Simulation summary

mTASK run on rhombohedral MoBa3O6 (R-3, rhombohedral), Nb replacing Mo (site 2 of 2), 1 in 4 finished: net spin moment of the cell = 1.004 μB, largest spin moment on one atom = 0.120 μB
LAK run on rhombohedral BiSbSe2Te (R3m, rhombohedral), Ti replacing Sb, 25% Ti finished: net spin moment of the cell = 1 μB, largest spin moment on one atom = 0.871 μB
DFT (PBEsol) run on Ge2PtS2Te2, neutral missing Ge atom in a sheet, 35-atom cell (remark: doubtful) finished: net spin moment of the cell = 0.476 μB, largest spin moment on one atom = 0.022 μB
HISS run on tetragonal Ga4InBAs6 (P-4m2, tetragonal), neutral missing As atom (next to 2 B and 2 Ga), 24-atom cell finished: net spin moment of the cell = 1 μB, largest spin moment on one atom = 0.225 μB
TM run on monoclinic ordered In0.625Ga0.375As (Pm, monoclinic), neutral missing As atom (site 5 of 8), 32-atom cell (remark: doubtful) finished: net spin moment of the cell = 0.407 μB, largest spin moment on one atom = 0.049 μB
GAM run on tetragonal Al3CoRu2 (P4/nmm, tetragonal), neutral Ru-on-Al antisite defect (8-fold site), 24-atom cell (remark: doubtful) finished: net spin moment of the cell = 2.317 μB
MS1 run on cubic KCsSiH6 (F-43m, cubic), neutral H interstitial, 72-atom cell finished: net spin moment of the cell = 1 μB, largest spin moment on one atom = 0.105 μB
r²SCAN+D3(BJ) run on monoclinic ZrSnBr6 (C2/m, monoclinic), Sb replacing Sn, 1 in 4 finished: net spin moment of the cell = 1 μB, largest spin moment on one atom = 0.481 μB
r²SCAN+D3(BJ)-ATM run on monoclinic silica (SiO2) (C2/m, monoclinic), Br replacing O (site 4 of 8), 1 in 24 finished: net spin moment of the cell = 1 μB, largest spin moment on one atom = 0.241 μB
r2SCAN meta-GGA run on Mg2Al3GaO8 (Cm), neutral Al vacancy (4-fold site), 56-atom cell finished: net spin moment of the cell = 3 μB, largest spin moment on one atom = 0.604 μB
HSE06 hybrid DFT run on Cd4HgSe2Te3 (Cm), As substituting for Te (site 2 of 3), 1 in 9 (remark: doubtful) finished: net spin moment of the cell = 0.000 μB, largest spin moment on one atom = 0.000 μB
r2SCAN meta-GGA run on trigonal potassium indium tungstate (KInW2O8) (P-3m1, trigonal), neutral K interstitial, 36-atom cell finished: net spin moment of the cell = 1 μB, largest spin moment on one atom = 0.060 μB
r²SCAN+rVV10 run on trigonal MnBaS2O8 (P321, trigonal), neutral missing O atom (3-fold site), 36-atom cell finished: net spin moment of the cell = 15 μB, largest spin moment on one atom = 4.392 μB
r2SCAN meta-GGA run on CaRuO4 (I41), neutral Ca vacancy, 24-atom cell finished: net spin moment of the cell = 0.004 μB, largest spin moment on one atom = 0.751 μB
MS2 run on MgAl2O4 (Cmcm), Te substituting for Al, 1 in 12 finished: net spin moment of the cell = 1 μB, largest spin moment on one atom = 0.341 μB
r²SCAN+D3(BJ) run on monoclinic VO3 (C2/m, monoclinic), F replacing O (site 4 of 6), 1 in 24 finished: net spin moment of the cell = 4.998 μB, largest spin moment on one atom = 0.826 μB
HSE06 hybrid DFT run on orthorhombic U2KSe6 (Immm, orthorhombic), Ta replacing U, 25% Ta finished: net spin moment of the cell = 7.136 μB, largest spin moment on one atom = 1.975 μB
PBEsol+SOC run on KSrRhH6 (F-43m), Ru substituting for Rh, 1 in 8 (remark: doubtful) finished: net spin moment of the cell = 0.329 μB, largest spin moment on one atom = 0.298 μB, largest orbital moment on one atom, in size = 0.511 μB
DFT (PBEsol) run on rhombohedral Sn2Mn3S2 (R-3m, rhombohedral), neutral missing Sn atom (6-fold site), 28-atom cell finished: net spin moment of the cell = 23.98 μB, largest spin moment on one atom = 2.047 μB
r2SCAN meta-GGA run on thortveitite-type scandium pyrogermanate (C2/m, monoclinic), Mn replacing Ge, 1 in 6 finished: net spin moment of the cell = 3 μB, largest spin moment on one atom = 2.411 μB
DFT-LDA run on trigonal Al5GaN6 (P3m1, trigonal), C replacing N (site 5 of 6), 16.7% C (remark: doubtful) finished: net spin moment of the cell = 0.202 μB, largest spin moment on one atom = 0.137 μB
AM05 run on LiBiZr2O6 (R3), F substituting for O (site 2 of 2), 8.33% F finished: net spin moment of the cell = 0.999 μB, largest spin moment on one atom = 0.360 μB
DFT (PBEsol) run on rhombohedral MnCaF6 (R-3, rhombohedral), neutral Mn interstitial, 32-atom cell finished: net spin moment of the cell = 19 μB, largest spin moment on one atom = 4.077 μB
SOGGA11 run on trigonal CrW5N6 (P3m1, trigonal), neutral missing W atom (site 5 of 5), 48-atom cell (remark: doubtful) finished: net spin moment of the cell = 5.919 μB